SiO2 on the polar faces of GaN, N vacancy with added O (charge 0; spin moment 1 μB; 1.4 Å into the GaN from the interface at the Ga face (0001) of GaN; nearest its centre are O at 0.0 Å, Ga at 2.0 Å and Ga at 2.0 Å) in a stack / PBEsol on HSE06 geometries (remark: atoms' shifts narrowly missed their lab check; one small model of the interface) / initial-state ΔBE(Ga 2p) due to the defect (single atom, lower ΔBE of 2 site types 2.0 Å from defect center) 0.27 eV / mean initial-state Ga 2p core-level shift (CLS) in binding energy due to the defect for 2 atoms at 2.0 Å from its centre (higher in value of 2 inequivalent sets there) 0.36 eV / defect-induced initial-state Ga 2p core-level shift for one atom 2.2 Å from the defect center -0.21 eV / defect-induced initial-state O 1s core-level shift for one atom 3.0 Å from the defect center 0.10 eV / defect-induced initial-state N 1s core-level shift for one atom 3.0 Å from the defect center 0.16 eV / defect-induced N 1s XPS binding energy shift in the initial-state approximation, averaged over 2 atoms located 3.1 Å from the center of the defect 0.14 eV
amorphous InGaZn4O7 capped with amorphous HfO2, O vacancy (charge 0; 0.6 Å into the amorphous InGaZn4O7 from the interface; nearest its centre are Ga at 1.5 Å, Hf at 2.0 Å and Zn at 2.0 Å) in a stack / PBEsol on HSE06 geometries (remark: atoms' shifts narrowly missed their lab check; one small model of the interface) / defect-induced initial-state Ga 2p core-level shift for one atom 1.5 Å from the defect center 0.03 eV / defect-induced initial-state Hf 4f core-level shift for one atom 2.0 Å from the defect center 0.27 eV / defect-induced initial-state Zn 2p core-level shift for one atom 2.0 Å from the defect center 0.16 eV / defect-induced initial-state O 1s core-level shift for one atom 2.3 Å from the defect center 0.47 eV / defect-induced initial-state O 1s core-level shift for one atom 2.8 Å from the defect center 0.16 eV / defect-induced initial-state O 1s core-level shift for one atom 2.9 Å from the defect center -0.08 eV
simulation model 2 of a non-crystalline SiO2 layer over non-crystalline InGaZnO4, O vacancy with added Cl (charge +1; 6.4 Å into the amorphous InGaZnO4 from the interface; nearest its centre are Cl at 0.0 Å, Ga at 2.3 Å and Ga at 2.5 Å) in a stack / PBEsol on HSE06 geometries (remark: atoms' shifts narrowly missed their lab check; one small model of the interface; includes a wider rearrangement of the stack) / defect-induced initial-state Ga 2p core-level shift for one atom 2.3 Å from the defect center 0.39 eV / defect-induced initial-state Ga 2p core-level shift for one atom 2.5 Å from the defect center 0.55 eV / initial-state ΔBE(O 1s) due to the defect (single atom, lower ΔBE of 2 site types 2.9 Å from defect center) -1.05 eV / defect-induced O 1s core-level binding energy shift (initial-state approximation, single atom at 2.9 Å from the defect centre, higher-valued of 2 groups there) 0.24 eV / defect-induced initial-state In 3d core-level shift for one atom 3.0 Å from the defect center -0.10 eV / defect-induced initial-state O 1s core-level shift for one atom 3.0 Å from the defect center 0.70 eV
Al2SiO5/GaN(0001) stack, Ga dangling bond (backed by three N) (charge +1; 1.2 Å into the GaN from the interface at the Ga face (0001) of GaN; nearest its centre are Ga at 0.0 Å, N at 1.9 Å and N at 1.9 Å) in a stack / PBEsol on HSE06 geometries (remark: atoms' shifts narrowly missed their lab check; one small model of the interface) / initial-state Ga 2p BE shift due to the defect for the atom with the 2nd highest of 3 distinct values 3.0 Å from its center 0.59 eV / defect-induced initial-state Ga 2p binding-energy shift for one atom 3.0 Å from the defect center (highest value among 3 site types at that distance) 0.68 eV / mean defect-induced chemical shift of the gallium 2p binding energy (initial state, 3 atoms, lower-valued of 2 environments at 3.2 Å from the defect centre) 0.41 eV / defect-induced Ga 2p core-level binding energy shift (initial-state approximation, single atom at 3.2 Å from the defect centre, higher-valued of 2 groups there) 0.45 eV / defect-induced Ga 2p XPS binding energy shift in the initial-state approximation, averaged over 2 atoms located 3.3 Å from the center of the defect 0.41 eV / defect-induced initial-state O 1s core-level shift for one atom 3.3 Å from the defect center 0.76 eV
Si3N4 on the polar faces of GaN, N vacancy (charge +3; 3.3 Å into the GaN from the interface at the N face (000-1) of GaN; nearest its centre are Ga at 2.4 Å, Ga at 2.4 Å and Ga at 2.4 Å) in a stack / PBEsol on HSE06 geometries (remark: atoms' shifts narrowly missed their lab check; one small model of the interface) / initial-state ΔBE(Ga 2p) due to the defect (single atom, lower ΔBE of 2 site types 2.4 Å from defect center) 1.82 eV / mean initial-state Ga 2p core-level shift (CLS) in binding energy due to the defect for 2 atoms at 2.4 Å from its centre (higher in value of 2 inequivalent sets there) 1.96 eV / defect-induced initial-state Ga 2p core-level shift for one atom 2.6 Å from the defect center 1.68 eV / defect-induced initial-state N 1s core-level shift for one atom 2.7 Å from the defect center 1.70 eV / defect-induced initial-state N 1s core-level shift for one atom 3.1 Å from the defect center 1.37 eV / defect-induced N 1s XPS binding energy shift in the initial-state approximation, averaged over 4 atoms located 3.2 Å from the center of the defect 1.33 eV
amorphous InGaZnO4 capped with amorphous Al2O3, O vacancy with added 2 H (charge +4; 1.9 Å into the amorphous InGaZnO4 from the interface; nearest its centre are Ga at 1.2 Å, O at 1.3 Å and H at 1.5 Å) in a stack / PBEsol on HSE06 geometries (remark: atoms' shifts narrowly missed their lab check; one small model of the interface; includes a wider rearrangement of the stack; atoms move off their sites; the passivant doesn't stay bonded at the defect) / defect-induced initial-state Ga 2p core-level shift for one atom 3.2 Å from the defect center 0.85 eV / defect-induced initial-state Ga 2p core-level shift for one atom 3.3 Å from the defect center 0.98 eV / defect-induced initial-state O 1s core-level shift for one atom 3.3 Å from the defect center 0.03 eV / defect-induced initial-state Zn 2p core-level shift for one atom 3.3 Å from the defect center 0.60 eV / defect-induced initial-state Al 2p core-level shift for one atom 3.5 Å from the defect center 1.54 eV / defect-induced initial-state Ga 2p core-level shift for one atom 3.6 Å from the defect center 0.74 eV